{"formula": "the reaction N2H4* → 2 NH2* on Ru(0001) precovered with 1.9 (MeCp) per nm²", "case": "1.59 nm² cell", "xc": "r2SCAN+rVV10//rev-vdW-DF2", "remark": "the same calculation in rev-vdW-DF2 missed its lab check on clean surfaces' barriers; the clean surface's cell may differ in width", "transition-state destabilization relative to the clean surface, both energies referenced to the gas (positive = less stable) [eV]": 0.64}